Simulation summary

When a Si dangling bond (backed by two O and one Ge) near the interface of SiO2 on Ge(001) (1.1 Å into the a-SiO2 from interface 2) is calculated with TASK (remark: one site in one model; shallow levels aren't counted), the defect charge stable across the Ge bandgap is 1 e.

We ran HISS on a Ge dangling bond (backed by three Ge) with added H near the interface of nitrided GeO2 on Ge(001) (0.9 Å on the germanium side of interface no. 2) (remark: one site in one model; shallow levels aren't counted; a lower structure may be missing) and found that its defect charge stable across the Ge bandgap is 0.00 e.

We ran HSE06 hybrid DFT on a complex of hydrogen with a Ge dangling bond (back-bonded to 2 Ge + 1 O) in the near-interface region of Al2O3 on Ge(001) (0.8 Å beneath the top (001) surface of Ge in contact with Al2O3, interface 1) (remark: one site in one model; shallow levels aren't counted; a lower structure may be missing) and found that its defect charge stable across the Ge bandgap is 0.00 e.

When oxygen vacancy near the HfO2/Ge(001) interface (depth 5.8 Å in a-HfO2 from interface 2, the lower face of Ge(001), with 4 Hf nearest neighbours) is calculated with TASK (remark: one site in one model; shallow levels aren't counted; includes a wider rearrangement of the stack; a lower structure may be missing), the defect charge stable across the Ge bandgap is 2 e.